| compound | symmetry | case | theory | remark | result |
|---|---|---|---|---|---|
| monoclinic hafnium dioxide | - | O-site vacancy (V(O)), charge -1, spin 1/2, on the O site with 4 Hf at a mean 2.20 Å, about C1 symmetry, nucleus: O with 3 Hf at 2.02 to 2.10 Å, 2.08 Å from the atom with the most spin | r²SCAN on HSE06 geometries | - | ¹⁷O nuclear quadrupole coupling e²Qq/h 0.81 MHz; spin density integrated over the atom's Voronoi cell 0.048 electrons |
| HfZrO4 | Pc | vacancy of O next to a vacancy of Zr, polar orthorhombic phase, Hf and Zr in alternate (001) planes, charge -1, spin 1/2, on the O site with 1 Hf and 2 Zr at a mean 2.11 Å, about C1 symmetry, nucleus: O with 2 Zr at 2.07 to 2.15 Å, 1 Hf at 2.19 Å and 1 O at 2.21 Å, 2.21 Å from the atom with the most spin | r²SCAN on HSE06 geometries | this charge is never the stable one | ¹⁷O nuclear quadrupole coupling e²Qq/h -4.01 MHz; spin density integrated over the atom's Voronoi cell 0.286 electrons |
| monoclinic gallia | - | Ga interstitial (Ga(i)), charge +2, spin 1/2, about Cs symmetry, nucleus: O with 3 Ga at 1.85 to 1.98 Å, 2.94 Å from the atom with the most spin, mean of 2 alike | r²SCAN on HSE06 geometries | this charge is never the stable one | ¹⁷O nuclear quadrupole coupling e²Qq/h 5.71 MHz; spin density integrated over the atom's Voronoi cell 0.085 electrons |
| alpha-quartz silicon dioxide | P3221 | C-vacancy pair (C(Si)–V(O)), charge +1, spin 1/2, about C1 symmetry, nucleus: O with 1 C at 1.27 Å and 1 Si at 1.70 Å, 3.95 Å from the atom with the most spin | r²SCAN on HSE06 geometries | this charge is never the stable one | ¹⁷O nuclear quadrupole coupling e²Qq/h -9.63 MHz; spin density integrated over the atom's Voronoi cell 0.016 electrons |
| monoclinic zirconium oxide | P21/c | O-O pair (O(i)–O(i)), charge +1, spin 1/2, about C1 symmetry, nucleus: O with 1 O at 1.36 Å and 3 Zr at 2.22 to 2.83 Å, part of the defect and with the most spin | r²SCAN on HSE06 geometries | the sign means little, as η is near 1 | ¹⁷O nuclear quadrupole coupling e²Qq/h 13.3 MHz |
| α-aluminium oxide | - | C-vacancy pair (C(O)–V(O)), charge -1, spin 1/2, about C1 symmetry, nucleus: O with 4 Al at 1.86 to 1.97 Å, 1.97 Å from the atom with the most spin | r²SCAN on HSE06 geometries | - | ¹⁷O nuclear quadrupole coupling e²Qq/h 1.98 MHz; spin density integrated over the atom's Voronoi cell 0.035 electrons |
| tetragonal germanium oxide | - | Ge-site vacancy (V(Ge)), charge -2, spin 1, about Ci symmetry, nucleus: O with 2 Ge at 1.77 to 1.78 Å, 2.77 Å from the atom with the most spin, mean of 2 alike | HSE06 | the sign means little, as η is near 1 | ¹⁷O nuclear quadrupole coupling e²Qq/h -6.88 MHz; η_EFG 0.94 |
| bixbyite In2O3 | Ia-3 | Fe on In's site, charge +1, spin 2, on the In site with 6 O at a mean 2.19 Å, about C2 symmetry, nucleus: O with 3 In at 2.14 to 2.22 Å and 1 Fe at 2.15 Å, 2.15 Å from the atom with the most spin, mean of 2 alike | r²SCAN on HSE06 geometries | - | ¹⁷O nuclear quadrupole coupling e²Qq/h 2.08 MHz; spin density integrated over the atom's Voronoi cell 0.145 electrons |